Simulation summary

When HfZrO4 [I41/a] is calculated with DFT-LDA (remark: doubtful: it includes the strain energy of another functional's geometry), the energy relative to the P-4m2 phase is 1.02 meV/atom.
When M-YTaO4 [C2/c] is calculated with SCAN (remark: doubtful: it includes the strain energy of another functional's geometry), the energy relative to the P-4m2 phase is -247.8 meV/atom.
We ran DFT (r2SCAN) on monoclinic ScTaO4 [C2/c, monoclinic] and found that its energy relative to the P-4m2 phase is -94.80 meV/atom.